Calculations on a sheet of Mo3ReS5Te3 in Cm (2 layers) with GGA-PBEsol yield a DOS within ~0.2 eV of E_F of 0.366 states/eV per atom.
With WC, we obtain for a two-dimensional structure of ReMoS4 in Pm, monoclinic (1-layer) a DOS within ~0.2 eV of E_F of 0.504 states/eV per atom.
Calculations on a neutral Se vacancy (site 5 of 5) in Al8Se5S3 in P3m1 (48-atom cell) with PBE0@PBE yield a calculated energy separation between the highest filled and lowest empty states of 2.324 eV.
Calculations on a neutral Se vacancy (next to 1 Ga and 3 Li) in LiGaSe2 in R3m (28-atom cell, from the pure elements) with GGA-PBE yield a formation energy E_f of 1.06 eV.
Calculations on a NaCl-type calcium monoselenide(0 0 1) slab (11.8-Å-thick slab) with GGA-PBEsol yield an ionisation energy of 4.80 eV.
Calculations on V_As^{0} in AlCo2La2As in P4mm, tetragonal (24-site supercell, all Δμ = 0 relative to the elemental phases) with GGA-PBE yield a formation energy E_f of 3.79 eV.
With WC, we obtain for HfZrCN in I-4m2, tetragonal (remark: doubtful: it includes the strain energy of another functional's geometry) a ΔE_mix vs. P4/mmm ZrHfN2 and P4/mmm ZrHfC2 of -61.08 meV atom⁻¹.
With GGA-PBE, we obtain for the (001) surface of AuAg3 in C2/m (4.9 Å film) a work function φ of 4.84 eV.
Calculations on an indium gallium zinc oxide(11-20) slab in R3m, rhombohedral (6.6-Å-thick slab) with TPSS (remark: doubtful: it includes the strain energy of another functional's geometry) yield a surface energy γ of 0.98 J/m2.
With MACE-MPA-0 (machine-learned potential), we obtain for Ru2PAs in Pmc21, orthorhombic a modulus of rigidity (Hill average) of 56.26 GPa and a Hill-averaged Young's modulus of 151.5 GPa.
Calculations on the (010) surface of Ge2Sb2Te5 in Cm (6.0 Å film) with GGA-PBEsol yield an E_vac − E_CBM of 3.89 eV.
Calculations on an Al4GaP5(1 0 0) slab in I-4, tetragonal (13.1-Å-thick slab) with GGA-PBE yield an ionisation energy of 5.56 eV.